Calculations on a surface Mo atom (bonded to 10 Mo, and to C and Pt of the adsorbate; level with the adsorbate-free surface's top heavy atom) beside intact adsorbed Pt(MeCp)Me3 on pristine Mo(110) (surface coverage 0.89 nm⁻²) with RPBE ΔSCF on r²SCAN+rVV10 geometries (remark: its lab check passed, but had no case like this; partly dissociated, with a bond stretched by over 18%) yield a BE(Mo 3d5/2) relative to the Fermi edge with single-line experimental calibration of 227.83 eV and a Mo 3d5/2 CLS relative to the substrate component of -0.06 eV.